Calculated properties

rhombohedral K₂NaAsCl₆ in R3̄ by r2SCAN => r2SCAN band gap without spin-orbit coupling 3.58 eV
Cu2B2SeS3 in C2 by r2SCAN => r2SCAN band gap without spin-orbit coupling 1.80 eV
VO$_2$F in Cc by r2SCAN => r2SCAN band gap without spin-orbit coupling 2.17 eV
RbZnO in Immm by r2SCAN => r2SCAN band gap without spin-orbit coupling 1.28 eV
C$_{12}$H$_{22}$CdN$_4$O$_{14}$ in P$\bar{1}$ by r2SCAN => r2SCAN band gap without spin-orbit coupling 3.53 eV
Cs$_2$RuO$_2$F$_4$ in C2/m by r2SCAN => r2SCAN band gap without spin-orbit coupling 1.42 eV
YInSe$_2$ in R3m by r2SCAN => r2SCAN band gap without spin-orbit coupling 0.74 eV
C$_9$H$_{11}$NO$_5$S in P2$_1$ by r2SCAN => r2SCAN band gap without spin-orbit coupling 4.60 eV
ordered LiTa$_{0.5}$Nb$_{0.5}$O$_3$ in R3 by r2SCAN => r2SCAN band gap without spin-orbit coupling 4.07 eV
ZnIBr$_2$ in P1 by r2SCAN => r2SCAN band gap without spin-orbit coupling 2.16 eV
C$_{22}$H$_{18}$N$_4$O$_2$S$_2$ in P$\bar{1}$ by r2SCAN => r2SCAN band gap without spin-orbit coupling 2.02 eV
BiAlO$_3$ in Pcca by r2SCAN => r2SCAN band gap without spin-orbit coupling 2.82 eV